DFT results

Gd2Pd2O5 [P42/m]
functional: r²SCAN
one-dimensional rms displacement of Gd atoms at 298 K: 0.071 Å
one-dimensional rms displacement of Pd atoms at 298 K: 0.062 Å
one-dimensional rms displacement of O atoms at 298 K: 0.077 Å

beta-MnS
functional: r²SCAN
net magnetic moment μ: 0.00 Bohr magnetons per atom

TlPbI3 [Cmcm], holes
functional: HSE06 with spin–orbit coupling
Seebeck coefficient at 600 K and a carrier concentration of 1e+18 cm⁻³: 654 μV K⁻¹
Seebeck coefficient at 600 K and a carrier concentration of 1e+19 cm⁻³: 457 μV K⁻¹
Seebeck coefficient at 600 K and a carrier concentration of 1e+20 cm⁻³: 264 μV K⁻¹
Seebeck coefficient at 600 K and a carrier concentration of 1e+21 cm⁻³: 92 μV K⁻¹

C16H8Cl2Cu2N4O2 [P-1]
functional: HSE06 with spin–orbit coupling
remark: The electrons are so heavy that they may hop rather than move in bands, which the calculation assumes
σ/τ (undoped, 600 K): 0.0026 ×10¹⁸ per Ω m s
σ/τ (undoped, 900 K): 0.047 ×10¹⁸ per Ω m s

Ca4OCl6 [P63mc]
functional: r²SCAN
Kurtz–Perry effective second-harmonic generation coefficient dKP: 0.14 pm/V
maximum SHG coefficient d for parallel pump and harmonic polarizations: 0.15 pm/V
Miller coefficient: 0.016 pm/V

BaY2ZnO5 [Pnma]
functional: r²SCAN
remark: without LO-TO splitting
highest phonon wavenumber at q = 0 (without LO–TO splitting): 602 1/cm

ZnInAsTe [R3m], temp. 600 K
functional: r2SCAN+rVV10
κL along a: 5.7 W/m·K
κph ∥ b: 5.7 W/m·K
κ_lat (c axis): 4.6 W/m·K

CaRh2O4 [Fd-3m], electrons in the conduction band
functional: HSE06 with spin–orbit coupling
peak τ-scaled power factor σS²/τ at 300 K: 23 ×10¹⁰ W/(m K² s)
peak τ-scaled power factor σS²/τ at 600 K: 54 ×10¹⁰ W/(m K² s)
peak τ-scaled power factor σS²/τ at 900 K: 75 ×10¹⁰ W/(m K² s)

half-Heusler NdPdBi, temp. 600 K
functional: r2SCAN+rVV10
50% quantile of the κL-weighted phonon frequency distribution for a 100 nm grain size: 61 1/cm
90% quantile of the κL-weighted phonon frequency distribution for a 100 nm grain size: 101 1/cm

chalcopyrite CuGaSe2
functional: HSE06 with spin–orbit coupling
Seebeck coefficient along a at zero doping and T = 900 K: -495 μV K⁻¹
intrinsic Seebeck coefficient along the c axis at 900 K: -480 μV K⁻¹

K2U2O7 [P21/c]
functional: r2SCAN with spin–orbit coupling
thermopower S (undoped, best-conducting direction, 900 K): -130 μV K⁻¹
900 K undoped thermopower along the axis of second-highest σ: -364 μV K⁻¹
intrinsic Seebeck coefficient along the least conductive principal axis at 900 K: 998 μV K⁻¹

CuZnP2O7 [P-1], temp. 300 K
functional: r²SCAN
50% quantile of the κL-weighted phonon frequency distribution for a 100 nm grain size: 72 1/cm
90% quantile of the κL-weighted phonon frequency distribution for a 100 nm grain size: 222 1/cm

Ag2GeP2 [I-42d], free holes
functional: r2SCAN with spin–orbit coupling
remark: The undoped crystal's own electrons and holes change the coefficient by 10 μV/K or more up to 10¹⁹ per cm³ at 300 K, up to 10¹⁹ at 600 K and up to 10²⁰ at 900 K, and the second set's often at heavier doping and lower temperature too. Those values, of which some even have their sign reversed, hang on the overlap, and on giving electrons and holes the same relaxation time. r2SCAN can close a real gap. HSE06 gives these bands a gap of 0.19 eV
Seebeck coefficient at 300 K and a carrier concentration of 1e+18 cm⁻³: 6 μV K⁻¹
Seebeck coefficient at 300 K and a carrier concentration of 1e+19 cm⁻³: 60 μV K⁻¹
Seebeck coefficient at 300 K and a carrier concentration of 1e+20 cm⁻³: 35 μV K⁻¹

Ag2HgGeSe2S2 [Fmm2]
functional: HSE06 with spin–orbit coupling
intrinsic carrier concentration ni at T = 600 K: 7.6e+15 cm^-3
intrinsic carrier concentration ni at T = 900 K: 2.4e+17 cm^-3

ZrAl8C7 [R-3m]
functional: r²SCAN
specific heat (300 K): 0.700 J/(g K)

α-VO(SO4), temp. 600 K
functional: r2SCAN+U+rVV10
intragrain lattice thermal conductivity along a for a grain size of 100 nm: 6.5 W/m·K
b-axis κph within one 100 nm crystallite: 6.5 W/m·K
grain-interior phonon thermal conductivity parallel to c at 100 nm grain size: 2.5 W/m·K